Computed values

## rhodium cluster (n = 5) on a bare monoclinic-phase ZrO$_2$(-111) substrate, most stable structure located, not reacted with the substrate
rev-vdW-DF2 results
remark: the same calculation in r2SCAN+rVV10 missed its lab check; rests on an intact structure that is metastable against reacting with the surface
binding energy per atom against isolated adatoms (positive if bound): 1.27 eV
energy to detach one atom as an isolated adatom: 1.86 eV

## monoclinic (P21/c) ZrO$_2$ where La and Sc occupy 3.12% and 3.12% of the cation sites and compensating vacancies occupy 1.56% of the O sites, unstressed, disorder represented by a single Zr$_{30}$LaScO$_{63}$ quasirandom cell
r2SCAN+rVV10 results
effective coordination number of La: 5.8
mean bond length of La: 2.364 Å
effective coordination number of Zr: 6.6
mean bond length of Zr: 2.139 Å
effective coordination number of Sc: 6.6
mean bond length of Sc: 2.160 Å

## wurtzite aluminium nitride, defect pair of aluminum-site yttrium and a nitrogen interstitial (Y$_{\mathrm{Al}}$–N$_{\mathrm{i}}$), energetically preferred configuration in each charge state
HSE06 results
remark: not checked against measurements
change in formation energy at a hydrostatic volume change of -1.5% (charge 0): 434 meV
change in formation energy at a hydrostatic volume change of +1.5% (charge 0): -422 meV
change in formation energy at -2% biaxial strain in the (001) plane (charge 0): 1232 meV
change in formation energy at +2% biaxial strain in the (001) plane (charge 0): -1193 meV
change in formation energy at -1% strain under uniaxial stress along [100] in the most favourable orientation (charge 0): 203 meV
change in formation energy at +1% strain under uniaxial stress along [100] in the most favourable orientation (charge 0): -228 meV

## a-SiO$_2$ with 1.4 free OH/nm², one impact of a neutral 50 eV Ar atom, incident 30° off normal, on a line 1.65 Å from O 0.6 Å below the top and 1.90 Å from Si 1.2 Å below the top, slab at 0 K
r2SCAN molecular dynamics results
remark: one trajectory, not a mean; a learned potential made the glass
kinetic energy of the atoms that stay (at the run's end, after 416 fs): 9.32 eV
gain in potential energy (at the run's end, after 416 fs): 14.09 eV
energy carried off by the damping that stands for the surrounding solid (at the run's end, after 416 fs): 25.79 eV

## the reaction HCHO* → CH2* + O* on Mo(110) precovered with 2.3 acac per nm², 1.75 nm² cell, acac: acetylacetonate
r2SCAN+rVV10//rev-vdW-DF2 results
remark: the same calculation in rev-vdW-DF2 missed its lab check on clean surfaces' barriers; the layer has a lower arrangement that the search missed; any barrier to entering the layer is left out
energy of the transition state relative to the gas-phase reactant: -1.93 eV

## CH$_3$C(O)CHCCH$_2$ adsorbed on the Al/Cu-terminated (001) surface of η2-CuAl, indexed with b < c < a
rev-vdW-DF2 results
zero-point energy change on adsorption: 0.06 eV
net Bader charge on the adsorbate: -1.61 e
work function change on adsorption (one adsorbate per 1.23 nm²): -0.15 eV
highest harmonic wavenumber of the adsorbate: 3060 cm-1

## β-trisilicon tetranitride (P6$_3$/m), silicon-site palladium (Pd$_{\mathrm{Si}}$), charge 0, spin 1, about C1 symmetry, nucleus: Si with 4 N at 1.68 to 1.74 Å, 3.07 Å from the atom with the most spin
HSE06 results
remark: the ground state is unsure; the isotropic part lacks core polarization
isotropic ²⁹Si hyperfine coupling a: 2.62 MHz
axial ²⁹Si hyperfine coupling b (A∥ = a + 2b): -0.54 MHz

## Cl–Si(100)(2×1) with one Si–Cl bond per dimer atom, Si atom (in SiH2; bonded to 2 H, and to Cl and Si of the surface) of reacted SiH2 (turned into ClH2Si (with Cl from the slab, on Si)), θ = 0.85 nm⁻²
HSE06 ΔSCF on r2SCAN+rVV10 geometries results
remark: its lab check passed, but had no case like this; other products may be lower
core-level Si 2p3/2 binding energy (from the vacuum level of the adsorbate-free surface, calibrated to one measured line): 106.25 eV
core-level Si 2p3/2 binding-energy shift (relative to the substrate's own line): 1.18 eV